## single H atom on free-standing 1H-WSe₂ (monolayer), two Se vacancies, one per face, at the shortest possible distance
r²SCAN+rVV10 results
remark: r2SCAN+rVV10 missed the one such barrier measured
energy at the translocation transition state referenced to the gas-phase atom: -2.03 eV
transition-state energy for passing through the sheet, relative to ½ H₂: 0.30 eV

## O vacancy with added H and OH near the interface of Si4O5N2 on Si(001), 0.3 Å into the amorphous Si4O5N2 from interface 1
HISS results
remark: one site in one model; shallow levels aren't counted; a lower structure may be missing; its depth differs with its charge
single stable charge state over the full range of E_F in the Si gap: 0.00 e

## ScAl (No. 221), Ti substituting for Sc, rich limits set by the pure elements or spontaneous vacancies, ignoring other compounds
PBEsol on r²SCAN geometries results
remark: not checked against measurements
Ti impurity formation energy in the Sc-rich limit, referenced to bulk Ti: 0.58 eV
Ti impurity formation energy in the Al-rich limit, referenced to bulk Ti: -0.36 eV

## 4H-SiC, Tc substituting for Si, 4H polytype, charge 0, spin 1/2, on the quasi-cubic site of Si, about C1 symmetry
PBEsol on HSE06 geometries results
total carbon spin population: 0.14 electrons
total silicon spin population: 0.13 electrons
total technetium spin population: 0.73 electrons

## adsorbate-free α-Al₂O₃(11̄02), ordered monolayer of the thiol C12H26S (R-SH → RS* + H*, R = dodecyl, H* on a surface anion), 2.74 molecules per nm², 2 per cell
r²SCAN+rVV10 on rev-vdW-DF2 geometries results
remark: not checked against measurements
energy change per molecule on reaction of the gas with the uncoated surface (negative if energy is released): -2.31 eV

## fluorinated monoclinic HfO2(-111), with 18.3 F per nm², surface Hf atom (bonded to 3 O and 4 F, and to P of the adsorbate; 2.1 Å below the adsorbate-free surface's top heavy atom) beside intact adsorbed PH3, coverage 0.76 per nm²
r²SCAN on r²SCAN+rVV10 geometries results
remark: the surface is metastable, as it has a lower form; a bond of the surface opens
initial-state Bader charge of Hf (no core hole): 2.67 e
Q_Bader of Hf (final state, incl. core-hole charge): 2.79 e

## Cl_i in a-In-Ga-Zn-O (In:Ga:Zn = 10:1:1), mean over sites
HSE06 (relaxed in HSE06) + transition-state theory with r²SCAN prefactors results
remark: a learned potential made the glass; not checked against measurements; a lower hop is often missed; one hop doesn't show how mobile it is
log10 Γ for the lowest-barrier hop of Cl to another site, Γ in s⁻¹, q = -1, 100 °C: -12.0
log10 Γ for the lowest-barrier hop of Cl to another site, Γ in s⁻¹, q = -1, 250 °C: -4.7
log10 Γ for the lowest-barrier hop of Cl to another site, Γ in s⁻¹, q = -1, 400 °C: -0.6

## gas-phase dissociative electron attachment e⁻ + C2F5CH=CH2 → C2F5⁻ + C2H3, parent molecule: 3,3,4,4,4-pentafluoro-1-butene
CCSD(T)//ωB97X-D3(BJ) results
remark: not checked against measurements
0 K thermochemical threshold energy: 2.66 eV

## diffusion of the Si self-interstitial along the coincidence interface of B20 CoSi(001) with TiN(001), matched at 4:9 surface cells, rotated by 0°, TiN strained by -2.4% and -2.4%
DFT-PBEsol results
remark: the same calculation in r2SCAN missed its lab check; an idealized interface; not relaxed in its magnetic state; the defect's lowest form includes an antisite, and might come apart; the interface was relaxed in a higher electronic state
defect formation energy at the boundary minus that of the same defect in bulk CoSi: -4.63 eV

## HfZrO₄ (No. 7), F substituting for O adjacent to Y substituting for Zr, polar orthorhombic phase, Hf and Zr in alternate (001) planes, charge +1, spin 1/2, on the O site with 1 Hf and 2 Zr at a mean 2.11 Å, about C1 symmetry, nucleus: F with 1 Hf at 2.17 Å, 1 Y at 2.20 Å, 1 Zr at 2.27 Å and 1 O at 2.41 Å, part of the defect, 3.18 Å from the atom with the most spin
DFT-HSE06 results
remark: a lower, rearranged state exists; in a test radical the isotropic part was over 25% off the all-electron value
principal fluorine-19 hyperfine coupling closest to zero: -1.75 MHz
principal value of A(¹⁹F) with the second-largest magnitude: 2.19 MHz
¹⁹F hyperfine A-tensor eigenvalue with the largest absolute value: -2.90 MHz
core-polarization contribution to the isotropic ¹⁹F hyperfine constant: 0.03 MHz

## amorphous Ga-Zn oxide (Ga:Zn = 2:1), Ga atom (bonded to 4 O at 1.82 to 1.88 Å) (the 2nd highest in coupling of 4 such), defect-free, quenched sample 3
r²SCAN with semicore states results
remark: such values missed their lab check; a learned potential made the glass; the sign means little, as η is near 1
gallium-71 quadrupolar coupling C_Q: -14.6 MHz

## clean Si(111)-(2×2) adatom–rest-atom surface, surface Si atom (bonded to 3 Si, and to Si of the adsorbate; 1.1 Å below the adsorbate-free surface's top heavy atom) beside reacted SiH2Cl2 (split into ClH2Si (on Si) and Cl (on Si)), coverage 0.65 per nm²
r²SCAN+rVV10 results
remark: the real surface's full reconstruction is left out; other products may be lower
bond distance R(Si–Si): 2.34 Å
Si–Si_ads bond length: 2.35 Å

## amorphous Ga-Zn mixed oxide with a molar Ga-to-Zn ratio of 1:5, O atom (neighbours Zn at 1.98 Å (which has 4 O), Zn at 2.02 Å (4 O), Zn at 2.10 Å (3 O), Zn at 2.16 Å (4 O), Zn at 2.30 Å (4 O); 2.86 Å from the defect) at an O vacancy (charge 0; the missing O was bonded to 4 Zn; nearest metals Zn at 1.5 Å, Zn at 1.5 Å, Zn at 1.9 Å, Zn at 2.4 Å and Zn at 3.4 Å)
DFT-r2SCAN results
remark: such values missed their lab check; a learned potential made the glass
C_Q (e²qQ/h) of ¹⁷O: -1.72 MHz
asymmetry parameter η of the electric field gradient tensor: 0.74

## near-interface oxygen interstitial in Al₂O₃/4H-SiC(0001), 0.4 Å into the amorphous Al2O3 from interface 2, the C face, (000-1), of 4H-SiC against Al2O3, bonded to 3 Si at charge +2, bonded to 2 Al + 1 C at charge -2, Fermi level at the VBM of 4H-SiC, against O2 molecules
HISS results
remark: one site in one model; not checked against measurements
formation energy (q = 0): -1.64 eV

## amorphous In-Ga mixed oxide with a molar In-to-Ga ratio of 3:1, In atom (neighbours O at 2.03, 2.09, 2.13 and 2.24 Å; nearest metal In at 2.90 Å; 2.02 Å from the defect) at an O vacancy with one H 3.4 Å away (charge 0; as H on metal; the missing O was bonded to 2 In and 1 Ga; the metals nearest to the vacant site are In at 2.0 Å, In at 2.1 Å, In at 3.4 Å, In at 3.5 Å and In at 3.7 Å)
LAK on r²SCAN geometries results
remark: not checked against measurements; a learned potential made the glass; the isotropic part lacks core polarization; this form is never the stable one in HSE06
isotropic ¹¹⁵In HFCC: 1433 MHz
¹¹⁵In HFCC (smallest-magnitude principal component): 1362 MHz
A_mid(¹¹⁵In) (hyperfine principal value of intermediate magnitude): 1367 MHz
¹¹⁵In hyperfine coupling tensor principal component (largest in magnitude): 1570 MHz

## amorphous In-Ga-Zn oxide (In:Ga:Zn = 1:4:1), O atom (bonded to 3 Ga and 1 Zn; 3.29 Å from the defect) at interstitial H (charge +1; as a hydroxyl; nearest metals Zn at 2.5 Å, Ga at 2.6 Å, In at 2.6 Å, Ga at 2.8 Å and Ga at 2.8 Å)
DFT-r2SCAN results
remark: such values missed their lab check; a learned potential made the glass; includes a lasting rearrangement of the glass
C_Q (e²qQ/h) of ¹⁷O: 3.75 MHz
asymmetry parameter η of the electric field gradient tensor: 0.73

## non-crystalline In–Ga–Zn oxide with [In]:[Ga]:[Zn] = 2:3:1, Zn atom (bonded to 5 O at 1.99 to 2.12 Å), defect-free, quenched sample 3
LAK on r²SCAN geometries results
remark: such values missed their lab check; a learned potential made the glass
⁶⁷Zn NMR quadrupolar coupling parameter C_Q: 21.3 MHz

## (101)-oriented alpha-cristobalite SiO₂ with 4.9 Q3 Si-OH surface sites per nm², band of the bend of OH bonded to Si (mixed with the Si-O stretch of OH bonded to Si; 3 modes per cell) at the reacting site after the step Al-O-H* + HfCl4 → Al-O-HfCl3* + HCl (earlier: AlMe3 monomer binds at O-H and loses Me as CH4, then H2O replaces the grafted group's Me with OH, releasing CH4 (twice)), 1.6 nm² cell
rev-vdW-DF2 results
remark: such values missed their lab check in r2SCAN+rVV10; the product may have lower forms
intensity-weighted mean harmonic frequency: 869 cm-1

## reactant complex of the gas-phase ligand exchange NbCp(CO)4 + Al(CH3)3 → Nb(CH3)(CO)4 + Al(CH3)2Cp, singlet
ωB97X-D3(BJ) results
Al–C separation for the bond created by the reaction: 2.67 Å
Al-C Mayer bond order (bond formed by the reaction): 0.17

## gas-phase dissociative electron attachment e⁻ + InCl2(hmds) → InCl(hmds) + Cl⁻, hmds: bis(trimethylsilyl)amido
PBE0-D3(BJ)//ωB97X-D3(BJ) results
remark: not checked against measurements
0 K thermochemical threshold energy: 0.31 eV

## wurtzite AlN (P63mc), Na on Al's site, net spin 3 μB at charge +1 and 2 μB at charge 0
DD-r²SCAN results
remark: the spin is unsure; such values missed their lab check
Franck–Condon relaxation energy in charge state +1 after a vertical transition from charge state 0: 0.73 eV
mean number of phonons emitted (Huang–Rhys factor) on relaxing in charge state +1 from the charge 0 geometry: 12
effective mode energy in charge state +1, one-dimensional +1/0 configuration coordinate: 53 meV
Franck–Condon relaxation energy in charge state 0 after a vertical transition from charge state +1: 0.75 eV
mean number of phonons emitted (Huang–Rhys factor) on relaxing in charge state 0 from the charge +1 geometry: 12
effective mode energy in charge state 0, one-dimensional +1/0 configuration coordinate: 56 meV

## wurtzite AlN co-doped with Mg (8.33% of cation sites) and Si (8.33% of cation sites), (0001) film at +1% biaxial strain, one quasi-random Al40Mg4Si4N48 cell, uniform polarization reversal through the layered hexagonal structure
DFT (LDA) results
remark: the same calculation in r2SCAN+rVV10 missed its lab check; real films switch at far lower fields
intrinsic switching field from the maximum slope of the energy path, forward: 31.7 MV/cm
E_c,int from the path's maximum slope, backward direction: 31.7 MV/cm

## zinc-blende ZnS, Cu substituting for Zn, charge -1, atom: Zn with 4 S at 2.30 to 2.35 Å, 3.8 Å from the defect
HSE06 ΔSCF on r²SCAN geometries results
remark: such values missed their lab check, which had only other elements
Zn 2p core-electron binding energy shift (ΔCEBE) relative to the pristine lattice: -0.48 eV

## reaction H2* → 2 H* on Si-terminated IrSi(011) (axes b < a < c) precovered with 15.3 Si per nm², 1.57 nm² cell
optB88-vdW//rev-vdW-DF2 results
remark: the same calculation in rev-vdW-DF2 missed its lab check on clean surfaces' barriers; a stray imaginary mode, so a lower structure may lie near; the layer is metastable
barrier height from the adsorbed reactant to the transition state: 0.60 eV

## HCOOH* dissociation to COOH* + H* on CO/Mo(110) with 7.1 CO species/nm², 1.12 nm² cell
r²SCAN+rVV10//rev-vdW-DF2 results
remark: the same calculation in rev-vdW-DF2 missed its lab check on clean surfaces' barriers; the barrier may be too high, as the path starts above the reactants' lowest state
barrier height from the adsorbed reactant to the transition state: 0.56 eV
reverse barrier height, E_b,rev, from products at infinite separation on the surface: 0.98 eV
transition-state destabilisation relative to the clean surface, both energies referenced to the gas (positive = less stable): 0.36 eV

## the aqueous cleavage of the Ge-Si bond of GeH2(SiH3)-SiH3 (a cluster model of SiGe) by HF, no further explicit waters, etchant at 1 mol/L, direct path with no adduct
ωB97M-V/SMD//B3LYP-D4 results
remark: this method missed its lab check; the change with temperature is unreliable; ωB97M-V's barriers for Ge and SiGe are far above those from measured etch rates
Gibbs free energy barrier at 80 °C (largest rise from the reactants or any preceding minimum): 201.3 kJ mol⁻¹
log10 of the per-bond transition state theory rate in s⁻¹ at 80 °C in 1 M etchant: -16.9

## non-crystalline In–Ga–Zn oxide with [In]:[Ga]:[Zn] = 3:2:1, O atom (bonded to 2 In and 1 Ga; 2.85 Å from the defect) at interstitial H (charge +1; as a hydroxyl; nearest metals Ga at 2.5 Å, In at 2.6 Å, In at 2.7 Å, In at 2.8 Å and In at 2.8 Å)
DFT-r2SCAN results
remark: not checked against measurements; a learned potential made the glass; without the cell's charged background, about 0.2 eV higher per unit of positive charge; with the core hole its sign may differ
initial-state O 1s core-level shift (CLS) from the mean O binding energy in the defect-free film: -0.03 eV
O 1s binding energy shift in the initial-state approximation, relative to the same atom without the defect: 0.61 eV

## Ru(0001), with a quarter layer of O in hcp hollows (2×2), band of the C-C stretch of CH bonded to two C and two Ru (mixed with the bend of CH bonded to two C and two Ru; C-C stretch of CH bonded to two C and Ru; one mode per cell) at the reacting site after the step RuCp2 → C10H9Ru* + H* (RuCp2 dissociates at a C-H bond of a ring), 1.0 nm² cell
rev-vdW-DF2 results
remark: the product may have lower forms
d_avg of the bonds involved in the stretching mode: 1.480 Å

## non-crystalline In–Ga–Zn oxide with [In]:[Ga]:[Zn] = 1:3:6, O atom (bonded to 4 Zn; 3.08 Å from the defect) at interstitial H (charge -1; as a hydroxyl; nearest metals Zn at 2.4 Å, Ga at 2.4 Å, Zn at 2.5 Å, Zn at 2.6 Å and Ga at 2.6 Å)
LAK on r²SCAN geometries results
remark: such values missed their lab check; a learned potential made the glass; metals trap two of the electrons, and in HSE06 such forms are almost never as stable as charge +1; includes a lasting rearrangement of the glass
C_Q (e²qQ/h) of ¹⁷O: 3.72 MHz

## cubic diamond (C), substitutional Be atom adjacent to a substitutional Sn atom, charge -1, spin 1/2, about C3v symmetry
DFT-HSE06 results
total beryllium spin population: 0.22 electrons
total carbon spin population: 0.57 electrons
total tin spin population: 0.21 electrons

## amorphous In-Ga mixed oxide with a molar In-to-Ga ratio of 1:2, Ga atom (bonded to 5 O at 1.87 to 2.34 Å), defect-free, quenched sample 5
LAK on r²SCAN geometries results
remark: such values missed their lab check; a learned potential made the glass
gallium-71 quadrupolar coupling C_Q: -13.4 MHz

## CH₂CH₂I on I/Rh(111) at an I precoverage of 5.0 atoms/nm², 1.01 nm² cell
rev-vdW-DF2 results
remark: an adsorbed state may be short-lived
shortest C–Rh bond length between adsorbate and surface: 2.13 Å
shortest I–Rh bond length between adsorbate and surface: 2.64 Å
max. C-H bond length (adsorbate): 1.10 Å
carbon–carbon bond length in the adsorbate: 1.49 Å
intra-adsorbate C–I bond length: 2.25 Å